Calculated properties

At the EAM (force field) level, D022 TiAl3 (uniaxial strain ε = -0.8% along [001]) (remark: doubtful: it relaxed to a cell whose proportions differ from the given one's by over 8%) shows an energy relative to the unstrained cell of 0.268 meV/atom and a uniaxial stress, positive in tension of -0.640 GPa.
At the DFT-PBEsol level, MgO (Fm-3m) shows a computed band gap of 4.63 eV. Measurements on MgO (Fm-3m) find a band gap of 7.8 eV (magnesia).
At the MACE-MPA-0 (machine-learned potential) level, YAlN2 (No. 156) shows a shear modulus (Hill average) of 31.02 GPa, a Young's modulus (Hill average) of 85.93 GPa, an elastic constant C11 of 175.5 GPa, an elastic constant C12 of 85.27 GPa, an elastic constant C13 of 97.20 GPa and an elastic constant C33 of 221.8 GPa.
At the PET-MAD-S 1.6 (machine-learned potential) level, alpha-Pt2Si ((001)-plane biaxial strain: +3%) shows a lowest optical phonon at the zone centre (negative if imaginary) of 127.2 cm⁻¹.
According to PET-OMAD-S (machine-learned potential), Ga2PBi (No. 122) has an elastic constant C44 of 40.14 GPa, a Poisson's ratio (Hill average) of 0.273, a longitudinal speed of sound in a polycrystal of 3.865 km/s, a transverse speed of sound in a polycrystal of 2.161 km/s and an elastic Debye temperature of 245.1 K.
At the DFT (LDA) level, cubic BAs (No. 216) (under biaxial strain of +2.4% in the (001) plane, other dimensions fixed) shows a mean electron effective mass of 0.31 electron masses.
According to DFT (LDA), NiRuAl2 (No. 123) has a lowest optical phonon at the zone centre (negative if imaginary) of 173.8 cm⁻¹.
At the DFT (LDA) level, CdHg3Te4 (No. 215) shows an energy of mixing from CdTe and HgTe in the F-43m structure of 2.737 meV/atom.
According to DFT (LDA), TiSiC2 (P-4m2) has a volume of 11.4 Å³ per atom.
According to DFT-PBE, L12 PdCu3 (Pm-3m) (remark: doubtful) has a mean Fermi velocity of 6.283 10⁵ m/s.
According to DFT-PBEsol, Nb4Fe4SbAs3 (No. 215) has a formation energy of -0.53 eV per atom.
At the HSE06@PBE level, Al3BP4 (No. 215) shows a computed band gap of 1.82 eV.